Computed values

- In2AlSb3 [I-4m2]: r2SCAN+rVV10 bulk modulus 50 GPa
- Mg$_{2}$Th [Fd-3m, #227]: r2SCAN bulk modulus 51 GPa
- HfTaNb14 [Cmmm]: r2SCAN bulk modulus 170 GPa
- NbCrCa$_{2}$O$_{6}$ [P2$_{1}$/c, #14]: r2SCAN bulk modulus 183 GPa